Calculated properties

## HfTi$_{2}$Ag$_{2}$NiAl$_{3}$ (space group Amm2)
DFT (r2SCAN) results
crystal density: 7.152 g/cm³
mean nearest-neighbor separation: 2.586 Å
a-axis length: 3.206 Å
length of lattice vector b: 12.62 Å
lattice parameter c: 7.223 Å
average distance from the Ag site to its 9 nearest neighbors: 2.776 Å

## NiP$_{2}$ (space group Pnnm)
DFT (r2SCAN) results
crystal density: 4.883 g/cm³
mean nearest-neighbor separation: 2.201 Å
a-axis length: 4.364 Å
length of lattice vector b: 5.444 Å
lattice parameter c: 3.453 Å
shortest Ni nearest-neighbor distance: 2.240 Å
observed: NiP2 (phase not stated): density 4.7 g/cm³ (synthesised at 65 kbar)